SCC-DFTB+LJ (tight binding) gives C26H10N4 (P-1) (at 4 gigapascals) a calculated smallest direct gap of 0.981 eV.

HISS gives B2 NiAl (Pm-3m) a calculated energy gap of 0.00 eV. In experiments on it, the band gap is 0 eV (CsCl structure, metallic, no gap).